Calculated properties

| formula | space group | method | result |
|---|---|---|---|
| SrPd2Sb | Pna21, No. 33 | DFT (r2SCAN) | minimum Pd–Sb interatomic distance 2.67 Å; minimum Sr–Pd interatomic distance 3.11 Å |
| Na2PbCeSe4 | P2/m, No. 10 | r²SCAN+rVV10 | hole effective mass at 3° from the normal to the ab plane 0.51 m₀; m*_h,b 1.9 m₀; m_h at 3° to [100] 3.6 m₀ |
| Ca4PtGa | C2/c, No. 15 | DFT (r2SCAN) | electronic DOS at the Fermi energy 0.62 per eV per atom |
| SrIn8Bi6 | R-3, No. 148 | r²SCAN+rVV10 | bandgap calculated with spin–orbit coupling (SOC) 0.00 eV |
| La3Ag3Ga2 | Cmcm, No. 63 | DFT (r2SCAN) | electron occupation of the 4s subshell per gallium atom 1.3; band center ε_4s − E_F of occupied Ga states -6.19 eV; electron occupation of the 4p subshell per gallium atom 2.4; band center ε_4p − E_F of occupied Ga states -1.73 eV |
| Zr2Ti4C3Sb3 | C2/c, No. 15 | DFT (r2SCAN) | average volume per atom 16.0 A^3/atom |
| BaNiAl9 | P63/mmc, No. 194 | DFT (r2SCAN) | electron occupation of the 5p subshell per barium atom 5.9; band center ε_5p − E_F of occupied Ba states -13.78 eV; electron occupation of the 3d subshell per nickel atom 8.9; band center ε_3d − E_F of occupied Ni states -3.04 eV; electron occupation of the 3p subshell per aluminum atom 2.2; band center ε_3p − E_F of occupied Al states -3.81 eV |
| La3BiTe2 | Cmmm, No. 65 | r²SCAN+rVV10 | band center ε_6p − E_F of occupied Bi states -2.47 eV; electron occupation of the 5s subshell per tellurium atom 1.6; band center ε_5s − E_F of occupied Te states -12.22 eV; electron occupation of the 5p subshell per tellurium atom 4.4; band center ε_5p − E_F of occupied Te states -3.98 eV |
| Ni3Pd2Cu | C2/m, No. 12 | DFT (r2SCAN) | spontaneous magnetization 0.43 T; spin polarisation at the Fermi level -67 % |
| V5Ga2C3 | R-3m, No. 166 | DFT (r2SCAN) | 3d-projected local density of states at the Fermi level per eV per vanadium atom 0.94; 4s-projected local density of states at the Fermi level per eV per gallium atom 0.003; 4p-projected local density of states at the Fermi level per eV per gallium atom 0.078; 2p-projected local density of states at the Fermi level per eV per carbon atom 0.052 |
| Ag4Al3 | P-1, No. 2 | DFT (r2SCAN) | bulk modulus B 104 GPa |
| ilmenite-type lithium metaarsenate | - | hybrid DFT (HSE06) | calculated E_g^dir 6.06 eV; bandgap calculated with spin–orbit coupling (SOC) 5.85 eV |